Calculated properties

polar orthorhombic (Pca21) HfO2 with Sc on 12.5% of the cation sites and Nb on 12.5% of the cation sites, stress-free, one quasi-random Hf24Sc4Nb4O64 cell, uniform polarization reversal through the tetragonal structure
functional: DFT (PBEsol)
remark: not checked against measurements
polarization reversal barrier: 71.2 meV per formula unit
end-point energy difference of the switching path (final minus initial) at fixed dopant arrangement: -0.7 meV per formula unit
spontaneous polarization Ps (half the switched charge along c): 55.7 μC/cm²

Zn/Hf co-substituted wurtzite GaN with cation-site fractions of 4.17% Zn and 4.17% Hf, fully relaxed, one Ga₄₄Zn₂Hf₂N₄₈ SQS, lowest unconstrained polarization switching pathway found for 48 f.u.
functional: DFT-LDA
remark: not checked against measurements
polarization reversal barrier: 117.1 meV per formula unit

Pca2_1 Hf₀.₅Zr₀.₅O₂:(La,Si) with 6.25% La and 3.12% Si on the cation sublattice and 1.56% charge-compensating V_O on the O sublattice, fully relaxed, one Zr₁₅Hf₁₄La₂SiO₆₃ SQS, lowest unconstrained polarization switching pathway found for 32 f.u.
functional: HSE06 on r2SCAN+rVV10 geometries
remark: not checked against measurements
polarization reversal barrier: 14.6 meV per formula unit

wurtzite Al0.75Sc0.25N with Ga on 8.33% of the cation sites, (0001) film at -2% biaxial strain, one quasi-random Al32Sc12Ga4N48 cell, uniform polarization reversal through the layered hexagonal structure
functional: DFT-LDA
remark: not checked against measurements
polarization reversal barrier: 426.2 meV per formula unit
end-point energy difference of the switching path (final minus initial) at fixed dopant arrangement: 4.8 meV per formula unit

wurtzite AlN doped with 33.3% Lu on the cation sites, (0001) film, +2% biaxial strain, one Al₃₂Lu₁₆N₄₈ SQS, lowest-barrier unconstrained switching path found, 48 f.u.
functional: r2SCAN+rVV10
remark: not checked against measurements
polarization reversal barrier: 47.7 meV per formula unit

vacancy-compensated Zn-doped wurtzite Al₀.₆₇Sc₀.₃₃N (Zn on 6.25% of cation sites, vacancies on 2.08% of N sites), fully relaxed, one Al₂₉Sc₁₆Zn₃N₄₇ SQS, lowest unconstrained polarization switching pathway found for 48 f.u.
functional: r2SCAN+rVV10
remark: not checked against measurements
polarization reversal barrier: 62.7 meV per formula unit

polar o-ZrO₂ with 6.25% of the cations replaced by Ce, (111) film, 0% biaxial strain, one Zr₃₀Ce₂O₆₄ SQS, lowest-barrier unconstrained switching path found, 32 f.u.
functional: DFT (PBEsol)
remark: not checked against measurements
polarization reversal barrier: 29.4 meV per formula unit

Pca2_1 ZrO₂:(Y,Si) with 12.5% Y and 6.25% Si on the cation sublattice and 3.12% charge-compensating V_O on the O sublattice, fully relaxed, one Zr₂₆Y₄Si₂O₆₂ SQS, uniform shift-across (SA) switching path through Pbcm, O passing through the cation planes
functional: HSE06 on r2SCAN+rVV10 geometries
remark: not checked against measurements
polarization reversal barrier: 195.0 meV per formula unit

polar orthorhombic (Pca21) HfO2 with La on 6.25% of the cation sites, Ce on 3.12% of the cation sites and compensating vacancies on 1.56% of the O sites, stress-free, one quasi-random Hf29La2CeO63 cell, uniform polarization reversal with oxygen crossing the cation planes, through Pbcm
functional: r2SCAN+rVV10
remark: not checked against measurements
polarization reversal barrier: 147.2 meV per formula unit
end-point energy difference of the switching path (final minus initial) at fixed dopant arrangement: -1.2 meV per formula unit
spontaneous polarization Ps (half the switched charge along c): 68.8 μC/cm²

vacancy-compensated Ba-doped Pca2₁ ZrO₂, Ba on 3.12% of cation sites and vacancies on 1.56% of O sites, (001) film, +1% biaxial strain, one Zr₃₁BaO₆₃ SQS, lowest-barrier unconstrained switching path found, 32 f.u.
functional: r2SCAN+rVV10
remark: not checked against measurements
polarization reversal barrier: 33.1 meV per formula unit

HfO₂ in the polar orthorhombic Pca2_1 phase, -3% biaxially strained (001) film, homogeneous polarization reversal, O ions traversing the metal planes, Pbcm path
functional: r2SCAN meta-GGA
remark: not checked against measurements
polarization reversal barrier: 162.3 meV per formula unit
spontaneous polarization Ps (half the switched charge along c): 67.0 μC/cm²

Pca2₁ HfO₂ with 12.5% Y on cation sites and 6.25% F on anion sites, fully relaxed, one Hf₂₈Y₄O₆₀F₄ SQS, uniform shift-across (SA) switching path through Pbcm, O passing through the cation planes
functional: DFT-LDA
remark: not checked against measurements
polarization reversal barrier: 153.7 meV per formula unit
end-point energy difference of the switching path (final minus initial) at fixed dopant arrangement: 10.3 meV per formula unit
spontaneous polarization Ps (half the switched charge along c): 63.6 μC/cm²

wurtzite Ga₀.₇₅Sc₀.₂₅N doped with 16.7% In on the cation sites, 0 GPa, one Ga₂₈Sc₁₂In₈N₄₈ quasirandom supercell, spatially uniform +P to −P switching through P6_3/mmc
functional: DFT-LDA
remark: not checked against measurements
polarization reversal barrier: 230.8 meV per formula unit
end-point energy difference of the switching path (final minus initial) at fixed dopant arrangement: 1.4 meV per formula unit
spontaneous polarization Ps (half the switched charge along c): 119.9 μC/cm²

Si-doped polar orthorhombic (Pca2_1) Hf₀.₅Zr₀.₅O₂ with Si on 6.25% of the cation sites and uncompensated vacancies on 3.12% of the O sites, fully relaxed, one Hf₁₅Zr₁₅Si₂O₆₂ SQS, uniform shift-across (SA) switching path through Pbcm, O passing through the cation planes
functional: HSE06 on r2SCAN+rVV10 geometries
remark: not checked against measurements; the polar phase is strongly distorted
polarization reversal barrier: 213.7 meV per formula unit

polar orthorhombic (Pca21) ZrO2 with Si on 6.25% of the cation sites, (001) film at -3% biaxial strain, one quasi-random Zr30Si2O64 cell, uniform polarization reversal with the polar and spacer layers swapping roles
functional: HSE06 on r2SCAN+rVV10 geometries
remark: not checked against measurements
polarization reversal barrier: 43.6 meV per formula unit

polar orthorhombic (Pca2_1) Hf₀.₅Zr₀.₅O₂, Y on 6.25% of cation sites, compensating O vacancies on 1.56% of O sites, uncompensated O vacancies on 1.56% of O sites, fully relaxed, one Hf₁₅Zr₁₅Y₂O₆₂ SQS, lowest unconstrained polarization switching pathway found for 32 f.u.
functional: r2SCAN+rVV10
remark: not checked against measurements; its saddle is one of uniform reversal; a path that begins at a vacancy wasn't tried
polarization reversal barrier: 32.5 meV per formula unit

polar Pca2₁ phase of Hf₀.₅Zr₀.₅O₂ with 12.5 cat.% Lu and 12.5 cat.% Nb, fully relaxed, one Hf₁₂Zr₁₂Lu₄Nb₄O₆₄ SQS, lowest unconstrained polarization switching pathway found for 32 f.u.
functional: r2SCAN+rVV10
remark: not checked against measurements
polarization reversal barrier: 33.6 meV per formula unit

polar o-Hf₀.₅Zr₀.₅O₂ with 6.25% of the cations replaced by Si, (001) film with εxx = εyy = -3% in the film plane, one Hf₁₅Zr₁₅Si₂O₆₄ SQS supercell, homogeneous reversal, former spacer layers carrying the polarization afterwards and former polar layers acting as spacers
functional: r2SCAN meta-GGA
remark: not checked against measurements
polarization reversal barrier: 68.9 meV per formula unit
end-point energy difference of the switching path (final minus initial) at fixed dopant arrangement: 3.0 meV per formula unit
spontaneous polarization Ps (half the switched charge along c): 54.9 μC/cm²

vacancy-compensated Er-doped Pca2₁ ZrO₂, Er on 6.25% of cation sites and vacancies on 1.56% of O sites, unstressed, a single quasi-random Zr₃₀Er₂O₆₃ supercell, uniform P reversal in which polar and spacer layers trade places
functional: DFT (PBEsol)
remark: not checked against measurements
polarization reversal barrier: 32.8 meV per formula unit
end-point energy difference of the switching path (final minus initial) at fixed dopant arrangement: 15.6 meV per formula unit
spontaneous polarization Ps (half the switched charge along c): 48.5 μC/cm²

polar orthorhombic (Pca2_1) HfO₂, Al on 6.25% of cation sites, compensating O vacancies on 1.56% of O sites, uncompensated O vacancies on 1.56% of O sites, fully relaxed, one Hf₃₀Al₂O₆₂ SQS, lowest unconstrained polarization switching pathway found for 32 f.u.
functional: HSE06 on r2SCAN+rVV10 geometries
remark: not checked against measurements; the saddle is unconfirmed; a path that begins at a vacancy wasn't tried
polarization reversal barrier: 56.5 meV per formula unit

polar orthorhombic (Pca21) Hf0.5Zr0.5O2 with Al on 3.12% of the cation sites and Ta on 3.12% of the cation sites, stress-free, one quasi-random Hf15Zr15AlTaO64 cell, uniform polarization reversal through the tetragonal structure
functional: HSE06 on r2SCAN+rVV10 geometries
remark: not checked against measurements
polarization reversal barrier: 42.8 meV per formula unit

wurtzite ZnO doped with 25% Ca on the cation sites, fully relaxed, one Zn₃₆Ca₁₂O₄₈ SQS, lowest unconstrained polarization switching pathway found for 48 f.u.
functional: DFT (PBEsol)
remark: not checked against measurements
polarization reversal barrier: 41.7 meV per formula unit

polar orthorhombic (Pca21) HfO2 with Mg on 3.12% of the cation sites and compensating vacancies on 1.56% of the O sites, (001) film at 0% biaxial strain, one quasi-random Hf31MgO63 cell, lowest unconstrained path found for polarization reversal in 32 formula units
functional: r2SCAN meta-GGA
remark: not checked against measurements; the path passes a structure below both polar states
polarization reversal barrier: 33.4 meV per formula unit

ZrO₂:Y (Pca2₁, Y on 6.25% of cation sites, 1.56% of O sites vacant for charge balance), dopants filling adjacent (010) cation planes in turn, unclamped Zr₃₀Y₂O₆₃ supercell, homogeneous polarization inversion via centrosymmetric Pbcm, O shifting across the cation planes
functional: r2SCAN+rVV10
remark: not checked against measurements
polarization reversal barrier: 133.1 meV per formula unit
end-point energy difference of the switching path (final minus initial) at fixed dopant arrangement: -0.1 meV per formula unit
spontaneous polarization Ps (half the switched charge along c): 66.4 μC/cm²